Simulation summary

formula, space group, method, formation energy [eV atom⁻¹]
Rb₂NaUCl₈, P2/m, r2SCAN+U, -1.97